According to PBEsol, Pb6Te2SeS3 (C2/m) has an average nearest-neighbor distance around Te (CN = 6) of 3.176 Å and an average nearest-neighbor distance around Se (CN = 6) of 3.083 Å.
According to PBEsol, W2TeMoO12 (Pmmm) has an average nearest-neighbor distance around Te (CN = 6) of 1.901 Å.